Calculated properties

Q: What does GGA-PBEsol give for a GaPd8Ge2(001) slab (Immm) (17.4-Å-thick slab)?
A: The near-Fermi-level density of states (DOS, window half-width ≈ 0.2 eV) is 0.379 states/eV per atom.

Q: What does HSE12s give for a PdPt2B(100) slab (Cmcm) (8.4-Å-thick slab)?
A: The near-Fermi-level density of states (DOS, window half-width ≈ 0.2 eV) is 0.404 states/eV per atom.